DFT results

Al₅Ni₃PtIr (110) surface (space group P4mm), 8.2 Å thin film | HSEsol (remark: doubtful: it includes the strain energy of another functional's geometry) | surface energy 1.88 J/m²
IrCo8 (space group I4/mmm), (001) surface, 7.0 Å film | HSEsol (remark: doubtful: it includes the strain energy of another functional's geometry) | surface energy 2.32 J/m²
CmPd₃ (111) surface (space group Pm-3m), 4.7 Å thin film | DFT (PBEsol) (remark: not the ground state) | surface energy 1.44 J/m²
V4Mo4Cr (space group I4/mmm), (110) surface, 6.4 Å film | DFT (PBEsol) | surface energy 3.00 J/m²
PtHf₂Si₂ (100) surface (space group P4/mbm), 12.6 Å thin film | DFT-LDA (remark: doubtful: it includes the strain energy of another functional's geometry) | surface energy 2.44 J/m²
scheelite-type VYO₄ (101) surface, 9.1 Å thin film | r2SCAN meta-GGA | surface energy 1.09 J/m²
NbTa₂ZrN₄ (11-20) surface (space group P-6m2), 6.0 Å thin film | HSE06 hybrid DFT (remark: doubtful: it includes the strain energy of another functional's geometry) | surface energy 2.64 J/m²
RhRuMgSi (110) surface (space group F-43m), 12.6 Å thin film | DFT (PBEsol) | surface energy 2.00 J/m²